First-principles data

| Crystal | System | Functional | Remark | Al 2p3/2 binding energy (referenced to the vacuum level of the adsorbate-free surface, calibrated to one measured line) [eV] |
|---|---|---|---|---|
| Al2O3 (amorphous, 7.2 surface F per nm²) | surface Al atom (bonded to F and 2 O, and to C of the adsorbate; 1.1 Å below the adsorbate-free surface's top heavy atom) beside reacted CF2 (split into CF (on Al and O) and F (on Al)), coverage 0.90 per nm² | HSE06 ΔSCF on r²SCAN+rVV10 geometries | its lab check passed, but had no case like this; one small patch, and a learned potential made the glass; the surface is metastable, as it has a lower form; its calibration, in a metal, may not carry over; other products may be lower | 80.61 |